Simulation summary

Calculations on ZrRuAu2 [No. 123] with GGA-PBEsol yield a lowest optical phonon at the zone centre (negative if imaginary) of 96.10 cm⁻¹, a resistivity from phonons at 300 K (in the basal plane) of 14.71 μΩ cm, a resistivity from phonons at 300 K (along c) of 14.23 μΩ cm, an electron-phonon coupling constant λ of 0.120 and an electrons' mean free path at 300 K of 52.92 nm.